Q: What does r²SCAN+rVV10 give for the band of the torsion of OH bonded to Hf (one mode per cell) at the reacting site before the step Hf-O-H* + SiMe3(NMe2) → Hf-O-SiMe3* + HNMe2 (earlier: HfCl4 binds at O-H and loses Cl as HCl, then H2O replaces the grafted group's Cl with OH, releasing HCl (three times)) on SiO$_{2}$(101) (α-cristobalite, 4.9 single silanols/nm²) (1.6 nm² cell) (remark: such values missed their lab check in r2SCAN+rVV10; less sure, as it couples to atoms that were held)?
A: The harm. freq. is 448 cm⁻¹ and the harmonic frequency with H replaced by D is 344 cm⁻¹.

Task: estimate the r²SCAN+rVV10 result for a loss peak (mostly the O-H stretch of hydrogen-bonded OH bonded to two Hf) in the infrared difference spectrum (after less before, reacting groups only, field normal to the surface, 20 cm-1 line width) of the step O-H* + O-HfCl3* → (O)2HfCl2* + HCl (earlier: HfCl4 binds at O-H and loses Cl as HCl) on OH-terminated amorphous HfO$_{2}$ (6.7 OH nm⁻²) (1.2 nm² cell) (remark: not checked against measurements; one small patch, and a learned potential made the glass; the product may have lower forms).
Answer: lost infrared intensity, normalised to one cell and quoted for a single line of matching height 300 km/mol